Simulation summary

formula	method	remark	formation energy relative to CH4(g), H2O(g) and H2(g) [eV]
CCCH(O)O adsorbed on Ir(100)	rev-vdW-DF2	this method missed its lab check	4.75